DFT results

crystal  symmetry  system  expt.  method  remark  result
CaZnAl  Imma  -  -  PBEsol  -  V/N 20 Å³ per atom
IrO2  P42/mnm  +3% uniaxial strain along [001]  unstrained IrO2 (rutile, P42/mnm): band gap = 0 eV (metallic, no gap)  LAK  -  calculated E_gap 0.0 eV
TaW2Ru2  I4/mmm  -  -  PBEsol+SOC  doubtful: it includes the strain energy of another functional's geometry  formation enthalpy 0.2 eV atom⁻¹
akimotoite (MgSiO3)  R-3  +1.5% uniaxial strain along [0001]  unstrained MgSiO3 (enstatite, Pbca): thermal conductivity = 4.34 W/(m K) (293 K), thermal conductivity = 4.5 W/(m K) (298 K, average of literature measurements, mostly 20-35 C)  r2SCAN  -  min. optical phonon freq. at Γ (imag. as negative) 282.1 cm-1; lattice thermal conductivity at 300 K, averaged over x, y and z 23.30 W/mK; lattice thermal conductivity perpendicular to the c axis at 300 K 25.96 W/mK; lattice thermal conductivity κL along c at 300 K 17.99 W/mK; lattice thermal conductivity (κxx + κyy + κzz)/3 at 300 K with one isotope per element 23.74 W/mK
3R delafossite CuYO2  -  -  a = 3.533, c = 17.136 Å (delafossite)  HSE06  -  a-axis lattice constant 6.101 Å; lattice constant b 3.522 Å; c-axis lattice parameter 6.058 Å; crystallographic density Dx 4.995 g cm⁻³; mean nearest-neighbor separation 1.939 Å; avg. distance from Y to its 6 NNs 2.279 Å
Co3Ni  No. 221  -  -  r2SCAN  -  calculated E_gap 0.0 eV
GaAlMg3O6  No. 160  -  -  r2SCAN  -  ε(0) 11
Mg2SnPbS2Se2  Cm  +1% uniaxial strain along [001]  -  PBEsol  -  E_strain 0.334 meV/atom; tension-positive uniaxial stress 0.476 GPa
MgS  P4/nmm  -  -  HSE06+D3  -  calculated E_gap 3.7 eV
Pt3Pd3GeSi2  No. 174  -  -  SevenNet-0 (machine-learned potential)  -  formation enthalpy -0.7 eV atom⁻¹
In6Cu2YLa  No. 38  -  -  MACE-MPA-0 (machine-learned potential)  -  formation enthalpy -0.3 eV atom⁻¹
La2STeH2  No. 164  -  -  PBEsol  -  calculated E_gap 1.6 eV
Pb2Zn2SeS3  No. 6  -  -  HSE06  -  formation enthalpy -0.7 eV atom⁻¹
AgZn2BaSi  No. 107  -  -  PBEsol  -  ρ0λ within the basal plane 13.38 10⁻¹⁶ Ω m²; ρλ figure of merit for c-axis transport 16.55 10⁻¹⁶ Ω m²; ν_VRH 0.297; longitudinal sound speed in the polycrystalline material 4.065 km s⁻¹; polycrystalline transverse sound velocity 2.185 km s⁻¹; θD^el 263.6 K
Cd2BaRb2O4  No. 12  -  -  PBEsol  -  G_Hill 21.25 GPa; VRH Young's modulus 55.06 GPa; ν_VRH 0.295; longitudinal sound speed in the polycrystalline material 3.708 km s⁻¹; polycrystalline transverse sound velocity 1.998 km s⁻¹
Au2CaSe2  No. 164  -  -  r2SCAN  -  crystallographic density Dx 8.041 g cm⁻³; mean nearest-neighbor separation 2.673 Å; a-axis lattice constant 4.416 Å; c-axis lattice parameter 7.237 Å; average of the 7 shortest interatomic distances from the Au site 2.968 Å
Pb5SnPt6  No. 155  under biaxial strain of -2.25% in the (0001) plane, other dimensions fixed  -  r2SCAN  without LO-TO splitting  ω_max(Γ) 180 cm-1
SnZn2SiO6  No. 146  biaxially strained by +3.6% in the (11-20) plane  -  r2SCAN  -  min. optical phonon freq. at Γ (imag. as negative) 81.93 cm-1; average high-frequency dielectric constant 4.179; mean long-wavelength refractive index 2.044
RhMgAgH6  No. 216  -  -  mBEEF  -  formation enthalpy -0.1 eV atom⁻¹
Al3Cu2Sr  No. 191  lattice fixed to that of SrAg2Al3  -  HSE06  -  calculated E_gap 0.0 eV
Hf3Sn2SSe9  P3m1  -  -  r2SCAN+rVV10  -  crystallographic density Dx 6.600 g cm⁻³; mean nearest-neighbor separation 2.668 Å; a-axis lattice constant 3.767 Å; c-axis lattice parameter 31.03 Å; average of the 6 shortest interatomic distances from the Sn site 2.697 Å
AlIn3N2As2  No. 160  -  -  optB88-vdW  doubtful: it includes the strain energy of another functional's geometry  formation enthalpy 0.0 eV atom⁻¹
Ba2NiCu  R3m  -  -  PBEsol  -  intrinsic resistivity at 300 K 50 uOhm cm
InWTi2  No. 123  -  -  vdW-DF3-opt2  without LO-TO splitting  ω_max(Γ) 283 cm-1